crystal, space group, method, net magnetic moment [μB per atom]
Ni5Pt4, "C2/m, no. 12", r²SCAN, 0.65